DFT results

* beta-Ga2O3 (C2/m), Ni_Ga center, charge 0, spin 1/2, on the Ga site with 6 O at a mean 2.00 Å, about C1 symmetry, nucleus: Ga with 4 O at 1.81 to 1.87 Å, 3.37 Å from the atom with the most spin: r2SCAN on HSE06 geometries ⁶⁹Ga quadrupolar coupling constant C_Q -17.2 MHz, site spin magnetisation (Voronoi-cell integration) 0.004 electrons
* wurtzite GaN (P63mc), P on N's site next to interstitial H, charge 0, spin 1/2, about Cs symmetry, nucleus: Ga with 3 N at 1.93 Å and 1 P at 2.22 Å, 2.51 Å from the atom with the most spin, mean of 2 alike: r2SCAN on HSE06 geometries (remark: this charge is never the stable one) ⁶⁹Ga quadrupolar coupling constant C_Q 3.75 MHz, site spin magnetisation (Voronoi-cell integration) 0.018 electrons